Computed values

| crystal | space group | case | functional | remark | result |
|---|---|---|---|---|---|
| Sr3AlSb3 | Cmce, #64 | strontium vacancy, 8f site at (0, 0.19, 0.15) | r²SCAN+rVV10 with HSE06 band edges | further charges may be stable | E(-1/-2) - E_VBM 0.39 eV; E_CBM - E(-1/-2) 0.63 eV |
| Ba4AgAuO6 | Cmcm, #63 | silver vacancy | HSE06 hybrid DFT | further charges may be stable | E(0/-1) - E_VBM 0.39 eV; E_CBM - E(0/-1) 2.67 eV |
| chalcopyrite AgGaTe2 | - | silicon atom occupying a gallium lattice site | r²SCAN+rVV10 with HSE06 band edges | further charges may be stable | E(+1/-1) - E_VBM 1.12 eV; E_CBM - E(+1/-1) 0.12 eV |
| Ag2HgSiS4 | Pmn21, #31 | lithium atom occupying a mercury lattice site | HSE06 hybrid DFT | - | E(0/-1) - E_VBM 0.07 eV; E_CBM - E(0/-1) 1.58 eV |
| Ga2TeSe4 | I4/m | interstitial H | HSE06 hybrid DFT | further charges may be stable | E(+1/-1) - E_VBM 1.44 eV; E_CBM - E(+1/-1) 0.76 eV |
| La4Al2O9 | P21/c, #14 | cobalt atom occupying an aluminum lattice site, 4e site (0.15, 0.19, 0.62) | HSE06 hybrid DFT | - | E(+1/0) - E_VBM 1.23 eV; E_CBM - E(+1/0) 4.48 eV; E(0/-1) - E_VBM 2.80 eV; E_CBM - E(0/-1) 2.92 eV; E(-1/-2) - E_VBM 5.20 eV; E_CBM - E(-1/-2) 0.51 eV |
| ferroelectric orthorhombic HfO2 | - | aluminum atom occupying a hafnium lattice site complexed with hydrogen at an interstitial site | HSE06 hybrid DFT | - | E(+1/0) - E_VBM 0.49 eV; E_CBM - E(+1/0) 5.60 eV; E(0/-2) - E_VBM 4.48 eV; E_CBM - E(0/-2) 1.60 eV |
| Er2MgSe4 spinel | - | erbium self-interstitial | DD-RSH-CAM | further charges may be stable; 4f levels left out | E(+3/+2) - E_VBM 1.98 eV; E_CBM - E(+3/+2) 0.65 eV; E(+2/+1) - E_VBM 2.32 eV; E_CBM - E(+2/+1) 0.31 eV; E(+1/0) - E_VBM 2.60 eV; E_CBM - E(+1/0) 0.03 eV |
| Sb2AsS2 | C2/m, #12 | nitrogen atom occupying a sulfur lattice site, lattice site 4i, frac. coords [0.4, 0, 0.07] | HSE06 hybrid DFT | - | E(0/-1) - E_VBM 0.00 eV; E_CBM - E(0/-1) 0.64 eV |
| Cu2HgSnSe3S | Cm, #8 | copper vacancy | r²SCAN with HSE06 band edges | - | E(0/-1) - E_VBM 0.07 eV; E_CBM - E(0/-1) 0.34 eV |
| 4H-SiC | - | germanium atom occupying a silicon lattice site complexed with antisite silicon on the carbon sublattice | HSE06 hybrid DFT | Ge_Si–Si_C(+1) can rearrange into a lower defect; Ge_Si–Si_C(0) can rearrange into a lower defect | E(+1/0) - E_VBM 0.30 eV; E_CBM - E(+1/0) 2.84 eV |
| Hf3ZrO8 | I-42m | Nb on Hf's site, site 2a at 0 0 0 | HSE06 hybrid DFT | - | E(+1/0) - E_VBM 3.89 eV; E_CBM - E(+1/0) 2.28 eV; E(0/-1) - E_VBM 4.43 eV; E_CBM - E(0/-1) 1.75 eV |
| CaSb10O10S6 | C2/c, #15 | lanthanum atom occupying a calcium lattice site | r²SCAN with HSE06 band edges | further charges may be stable; The perfect crystal gains by a distortion that a defect or a carrier set off in another calculation, so it is probably unstable at 0 K, and these numbers are for the undistorted form | E(+1/0) - E_VBM 2.44 eV; E_CBM - E(+1/0) 0.07 eV |
| SiS2-type BeI2 | - | iron atom occupying a beryllium lattice site | HSE06 hybrid DFT | - | E(+1/0) - E_VBM 0.31 eV; E_CBM - E(+1/0) 4.47 eV; E(0/-1) - E_VBM 3.48 eV; E_CBM - E(0/-1) 1.30 eV |
| Sm2O2(CN2) | P-3m1, #164 | samarium self-interstitial | DD-RSH-CAM | further charges may be stable; 4f levels left out | E(+3/+2) - E_VBM 3.46 eV; E_CBM - E(+3/+2) 2.64 eV; E(+2/+1) - E_VBM 3.83 eV; E_CBM - E(+2/+1) 2.27 eV; E(+1/0) - E_VBM 4.71 eV; E_CBM - E(+1/0) 1.39 eV |
| ZnSc2O4 spinel | - | antisite zinc on the scandium sublattice | DD-RSH-CAM | further charges may be stable | E(+1/-1) - E_VBM 1.33 eV; E_CBM - E(+1/-1) 5.08 eV |